crystal & symmetry & system & method & result \\
\hline
tetragonal CaCu$_2$GeSe$_4$ & I-42m, #121 & - & HSE06 & ΔE$_f$ -0.77 eV per atom \\
cubic Ni$_2$CuSb & Fm-3m, #225 & (110) surface, 4.2 Å thick & PBEsol+DMFT & largest screened d-shell local moment in the paramagnetic phase 0.152 μB; maximum equal-time d-shell moment 0.976 μB; quasiparticle mass enhancement factor m*/m$_b$ 1.559 \\